According to rMS-RPBEl, a neutral Si vacancy (6-fold site) in Sc3Si5 (P31m) (24-atom cell) has a density of states within about 0.4 eV of the Fermi level of 0.344 states/eV per atom. According to AM05+U, Ba1 La2 Mn2 O7 (I4/mmm, tetragonal) has a density of states within about 0.4 eV of the Fermi level of 0.086 states/eV per atom, a spin polarisation near the Fermi level of 100 % and a largest spin moment on one atom of 3.925 μB. According to DFT-PBEsol, a neutral Ta-on-Sb antisite in Ta5Sb4 (I4/m) (27-atom cell) has a density of states within about 0.4 eV of the Fermi level of 0.493 states/eV per atom. According to DFT-r2SCAN, a neutral Si vacancy (site 6 of 9) in GeSi9C2 (Pmm2) (48-atom cell) has a density of states within about 0.4 eV of the Fermi level of 0.093 states/eV per atom. At the DFT (LDA) level, As8 Hf3 Y5 (R-3m, rhombohedral) shows a density of states within about 0.4 eV of the Fermi level of 0.320 states/eV per atom. At the DFT-HSE06 level, ScTaGa (P4/nmm) shows a density of states within about 0.4 eV of the Fermi level of 0.365 states/eV per atom. According to mBEEF, the neutral niobium vacancy in Nb1 O4 V1 (Pmma, orthorhombic) (24-atom host supercell) (remark: doubtful: the average over energy may be far from the value at the Fermi level itself, and can even change the other way) has a density of states within about 0.4 eV of the Fermi level of 0.119 states/eV per atom. At the v2-sregTM level, In3 La1 Sc2 (P4/mmm, tetragonal) shows a density of states within about 0.4 eV of the Fermi level of 0.712 states/eV per atom. According to DFT-HSE06, BaMgAuSiGe (C2221) has a density of states within about 0.4 eV of the Fermi level of 0.244 states/eV per atom. According to DFT-PBEsol, the neutral oxygen vacancy (3-fold site) in Bi1 O6 Ru2 Sc1 (R3, rhombohedral) (30-atom host supercell) (remark: doubtful: it relaxed to a cell whose proportions differ from the given one's by over 8%) has a density of states within about 0.4 eV of the Fermi level of 0.671 states/eV per atom. According to rev-vdW-DF2, HfZrTi2N4 (R-3m) has a density of states within about 0.4 eV of the Fermi level of 0.387 states/eV per atom. At the HISS level, a cadmium substitutional on gallium in Ga1 Pd5 Y1 (P4/mmm, tetragonal) (1 out of 4) shows a density of states within about 0.4 eV of the Fermi level of 0.242 states/eV per atom. According to DFT-PBEsol, Pt4 Se8 Te2 Ti1 (P3m1, trigonal) has a density of states within about 0.4 eV of the Fermi level of 0.420 states/eV per atom and a largest spin moment on one atom of 0.000 μB. According to DFT (LDA), B1 La1 Mn2 Si2 (P4/mmm, tetragonal) has a density of states within about 0.4 eV of the Fermi level of 0.701 states/eV per atom, a spin polarisation near the Fermi level of -11.62 % and a largest spin moment on one atom of 0.432 μB. At the vdW-DF-cx+SOC level, a cadmium substitutional on platinum in L10 NiPt (6.25% Cd-doped) shows a density of states within about 0.4 eV of the Fermi level of 1.553 states/eV per atom and a largest orbital moment on one atom, in size of 0.078 μB. At the DFT-r2SCAN level, the neutral nickel vacancy (site 2 of 2) in Ag2 Al9 Cu2 Ni2 (P3m1, trigonal) (45-atom host supercell) shows a density of states within about 0.4 eV of the Fermi level of 0.226 states/eV per atom. At the DFT-PBEsol level, a silicon substitutional on germanium in Ge3 Ni5 (P63/mcm, hexagonal) (1 out of 12) shows a density of states within about 0.4 eV of the Fermi level of 0.402 states/eV per atom. According to HISS, Al3 C1 Ta5 (P-31m, trigonal) has a density of states within about 0.4 eV of the Fermi level of 0.256 states/eV per atom. At the TM level, a hafnium substitutional on scandium (site 1 of 3) in Cu4 Sc3 Y1 (P4/mmm, tetragonal) (1 out of 12) shows a density of states within about 0.4 eV of the Fermi level of 0.818 states/eV per atom. At the rev-vdW-DF2 level, a lead substitutional on aluminum in B2 IrAl (12.5% Pb-doped) shows a density of states within about 0.4 eV of the Fermi level of 0.579 states/eV per atom. At the DFT-r2SCAN level, the neutral vanadium vacancy (site 1 of 2) in Mn1 O8 V3 Zn2 (C2/m, monoclinic) (28-atom host supercell) shows a density of states within about 0.4 eV of the Fermi level of 0.249 states/eV per atom, a spin polarisation near the Fermi level of -3.51 %, a net spin moment of the cell of 1.586 μB and a largest spin moment on one atom of 2.694 μB. According to r2SCAN+rVV10, a neutral S-on-Sn antisite in CdSnS2 (P4/mmm) (32-atom cell) has a density of states within about 0.4 eV of the Fermi level of 0.204 states/eV per atom. According to MS0, a cadmium substitutional on gallium in Mo2GaC MAX phase (P63/mmc, hexagonal) (1 out of 8) has a density of states within about 0.4 eV of the Fermi level of 0.547 states/eV per atom. According to HSE12s, the neutral sulfur vacancy in In2 S1 (R-3m, rhombohedral) (24-atom host supercell) has a density of states within about 0.4 eV of the Fermi level of 0.326 states/eV per atom.